DFT results

hexagonal aluminium nitride (P6₃mc, hexagonal), wurtzite structure, in uniaxial strain normal to (10-10), lateral lattice held
functional: r2SCAN
strain energy (at 1.2% tensile strain): 1.9 meV/atom
strain energy (at 3% tensile strain): 11.5 meV/atom
strain energy (at 6% tensile strain): 44.9 meV/atom
strain energy (at 9% tensile strain): 97.7 meV/atom
strain energy (at 12% tensile strain): 166.9 meV/atom
strain energy (at 15% tensile strain): 248.9 meV/atom

hexagonal gallium mononitride (P6₃mc, hexagonal), wurtzite structure, in shear on (10-10) along [-12-10], other stresses relaxed
functional: r2SCAN
strain energy (at 1.4% shear strain): 0.8 meV/atom
strain energy (at 3.5% shear strain): 4.9 meV/atom
strain energy (at 7% shear strain): 19.6 meV/atom
strain energy (at 10.5% shear strain): 43.7 meV/atom
strain energy (at 14% shear strain): 76.0 meV/atom
strain energy (at 17.5% shear strain): 115.7 meV/atom